HISS run on O vacancy near the amorphous Al2O3/amorphous SiO2 interface, 2.6 Å from interface 1 on the amorphous Al2O3 side (remark: one site in one model; the same calculation in HSE06 missed its lab check) finished: transition level above valence band of amorphous Al2O3 (+1/0) = 4.68 eV
HSE06 run on O interstitial near the amorphous Al2O3/amorphous In3GaZn2O8 interface, a-In3GaZn2O8, 7.3 Å from interface 2, neighbours 1 In + 1 O + 1 Zn at q = +2, 2 In + 2 Zn at q = -2 (remark: one site in one model; a metastable level; the glass itself may hold the carrier; this method missed its lab check) finished: transition level above valence band of amorphous Al2O3 (-1/-2) = 1.89 eV, transition level below conduction band of amorphous Al2O3 (-1/-2) = 3.55 eV